DFT results

formula	symmetry	method	result	lab value
As3 Fe1	P21/c	r2SCAN	density 6.81 g/cm^3; decomposition energy (negative if stable) 46 meV/atom; atomisation energy per atom 3.37 eV/atom	-
Na1 O12 Ta1 W3	C2	HSE06	density 6.47 g/cm^3; decomposition energy (negative if stable) 19 meV/atom	-
CuReO4	Cmcm	r²SCAN+U+rVV10	density 6.50 g/cm^3	CuReO4 (phase not stated): density 5.7 g/cm³
As1 Bi1 Sc3	Pnma	r2SCAN	density 6.02 g/cm^3; decomposition energy (negative if stable) 26 meV/atom; atomisation energy per atom 4.47 eV/atom; electronic density of states at the Fermi level N(EF) 0.71 per eV per atom	-
Zr2Ru4PbSn	P4/mmm	r2SCAN	density 11.17 g/cm^3; decomposition energy (negative if stable) 14 meV/atom; atomisation energy per atom 5.83 eV/atom	-
Dy1 O4 Pa1	Fd-3m	r2SCAN	density 9.78 g/cm^3; decomposition energy (negative if stable) 27 meV/atom	-
Ca8Cd7As6Se6	Pm	r²SCAN+rVV10	density 4.97 g/cm^3; decomposition energy (negative if stable) 31 meV/atom; atomisation energy per atom 3.59 eV/atom	-
K2PtP2	Cmcm	r²SCAN+rVV10	density 4.33 g/cm^3; atomisation energy per atom 3.64 eV/atom	-
Mo1 N2 Ti1	P63/mmc	r2SCAN	density 7.30 g/cm^3; decomposition energy (negative if stable) 113 meV/atom; atomisation energy per atom 6.10 eV/atom; electronic density of states at the Fermi level N(EF) 0.46 per eV per atom	-
Mg7Br12	R-3	r²SCAN+rVV10	density 3.76 g/cm^3; atomisation energy per atom 3.08 eV/atom	-
Al2 Ge5 O13	P-1	r²SCAN+rVV10	density 5.73 g/cm^3; decomposition energy (negative if stable) 28 meV/atom; atomisation energy per atom 5.48 eV/atom	-
Pa5N7Te3	P4/nmm	r2SCAN	density 9.62 g/cm^3; decomposition energy (negative if stable) -3 meV/atom; atomisation energy per atom 6.54 eV/atom; electronic density of states at the Fermi level N(EF) 0.12 per eV per atom	-
Hf1 Si2 Tc1	Pbam	r2SCAN	density 9.02 g/cm^3; decomposition energy (negative if stable) 52 meV/atom; atomisation energy per atom 6.21 eV/atom; electronic density of states at the Fermi level N(EF) 0.53 per eV per atom	-
Ge2 Ir4 O3	R-3m	r2SCAN	density 10.91 g/cm^3; decomposition energy (negative if stable) 423 meV/atom; atomisation energy per atom 5.50 eV/atom; electronic density of states at the Fermi level N(EF) 0.51 per eV per atom	-
In2Ti4N3	R-3m	r2SCAN	density 6.50 g/cm^3; decomposition energy (negative if stable) 31 meV/atom; atomisation energy per atom 5.59 eV/atom; electronic density of states at the Fermi level N(EF) 0.37 per eV per atom	-
Ga3 La2 Ru2	P-1	r2SCAN	density 8.00 g/cm^3; decomposition energy (negative if stable) 50 meV/atom; atomisation energy per atom 4.71 eV/atom; electronic density of states at the Fermi level N(EF) 0.48 per eV per atom	-